The band of the Si-O stretch of OH bonded to Si (mixed with the motion of the slab's own bonds; the lower in wavenumber of 2 such; 2 modes per cell) at the reacting site after the step O-H* + SiH3(NiPr2) → O-SiH3* + HNiPr2 on a-SiO₂ surface at a coverage of 4.1 OH/nm² (1.5 nm² cell) was studied in rev-vdW-DF2 (remark: such values missed their lab check in r2SCAN+rVV10; one small patch, and a learned potential made the glass; the product may have lower forms), where its intensity-weighted centroid of the harmonic frequencies equals 919 1/cm.